[r2SCAN+U] Mn3O4 (Pbcm), at 300 K: median mean free path of heat-carrying phonons = 11 nm, median group velocity vg of the heat carriers = 3.3 km/s, median phonon lifetime (heat-carrying modes) = 3.4 ps
[DFT (r2SCAN)] Mg2ZnWN4 (I-42m), at 300 K: percentage ratio of third-order to harmonic forces under classical thermal sampling = 15, four-phonon share of heat-carrying phonon scattering in per cent = 5, off-diagonal contribution to lattice thermal conductivity in percent = 0.00
[r2SCAN and r2SCAN+rVV10] NaSnP (P63mc) (remark: signs depend on the cell's orientation): optical-phonon contribution to the Pockels tensor element r33 = -0.51 pm/V, optical-phonon contribution to the Pockels tensor element r13 = -0.24 pm/V, optical-phonon contribution to the Pockels tensor element r51 = 0.04 pm/V
[DFT (r2SCAN)] Hf6Pt7Al16 (Fm-3m): mean on-site interatomic force constant (IFC) for Hf = 163 N/m, mean on-site interatomic force constant (IFC) for Pt = 170 N/m, mean on-site interatomic force constant (IFC) for Al = 150 N/m
[r2SCAN + spin-orbit coupling] Ba6Te5Se (C2/m), conduction-band electrons: S (300 K, doping 1e+18 cm⁻³) = -492 μV K⁻¹, S (300 K, doping 1e+19 cm⁻³) = -296 μV K⁻¹, S (300 K, doping 1e+20 cm⁻³) = -122 μV K⁻¹, S (300 K, doping 1e+21 cm⁻³) = -26 μV K⁻¹
[DFT (r2SCAN)] MgPdPt2O6 (Cmmm): energy above hull (E_hull) = 0.0 meV per atom, cohesive energy of the solid = 4.57 eV/atom, density = 9.20 g cm⁻³, formation energy E_f calculated with spin–orbit coupling (SOC) = -1.160 eV/atom
[DFT (r2SCAN)] NiAuF (Pmn21): E_f = -0.86 eV/atom
[DFT (r2SCAN)] Tb2GeB2O8 (Pbcn): maximum phonon wavenumber = 1154 1/cm, first moment of the normalized phonon density of states = 495 1/cm, first-moment Debye temperature = 950 K, largest gap in the phonon spectrum = 34 1/cm, vibrational energy at 0 K = 92.1 meV per atom, specific heat capacity at constant volume cV (T = 298 K) = 0.382 J/(g K)